intermetallic ZrPt₆Sn (P4/mmm, no. 123), point defect Si_Sn, 1 in every 4 substituted by r2SCAN -> substitution energy 0.5 eV
Ba2PdAu3Zn4 (P-4m2), Hg substituting for Au (4-fold site), 1 in 12 by HSE06 (remark: doubtful: it includes the strain energy of another functional's geometry) -> substitution energy 0.6 eV
Sc₈P₃S₄ (C2/m, no. 12), point defect As_P (site 2 of 2), 1 in every 6 substituted by HSE06 (remark: doubtful: it includes the strain energy of another functional's geometry) -> substitution energy 0.4 eV
ordered In₀.₂Al₀.₈P (Cm, no. 8), point defect Si_In, 1 in every 5 substituted by HSE06 (remark: doubtful: it includes the strain energy of another functional's geometry) -> substitution energy 1.4 eV
Nb₅S₄ (niobium sulfide) (I4/m, no. 87), point defect Te_S, 1 in every 12 substituted by WC (remark: doubtful: it includes the strain energy of another functional's geometry) -> substitution energy 1.7 eV
Rb₂InBiBr₆ (rubidium indium bismuth bromide) (R3, no. 146), point defect Sr_Rb (site 1 of 2), 1 in every 6 substituted by HSE06 (remark: doubtful: it includes the strain energy of another functional's geometry) -> substitution energy -0.2 eV
Bi2Te3-type In2Te3 (R-3m), Sn substituting for In, 1 in 14 by LDA (remark: doubtful: it includes the strain energy of another functional's geometry) -> substitution energy 0.2 eV
TiNbCo4Al2 (P-4m2), Ta substituting for Ti, 1 in 4 by SevenNet-0 (machine-learned potential) -> substitution energy 0.7 eV
TiPt₂S₂Se₄ (P3̄m1, no. 164), point defect Cl_Se (site 1 of 2), 1 in every 16 substituted by HSE06+D3(BJ) (remark: doubtful: it includes the strain energy of another functional's geometry) -> substitution energy 0.6 eV
Ru2Al3 (I4/mmm), Cd substituting for Ru, 1 in 10 by r²SCAN+SOC -> substitution energy 2.5 eV
MgTe (F-43m), As substituting for Te, 1 in 16 by BEEF-vdW (remark: doubtful: it includes the strain energy of another functional's geometry) -> substitution energy 2.1 eV
Mg4LaY (F-43m), Ca substituting for Y, 1 in 8 by r2SCAN -> substitution energy -0.1 eV